DFT results

Calculations on the recoil ejection of S from the surface of bare zinc-blende ZnS(110) (S atom 0.01 Å below the topmost atom, with 3 S-Zn bonds to the surface, 7.819 eV recoil along the outward surface normal, 1.22 nm² cell, 0 K, single trajectory) with r2SCAN molecular dynamics yield a local moment μ_S (within atomic spheres, t = 105.14 fs) of 1.08 μ_B.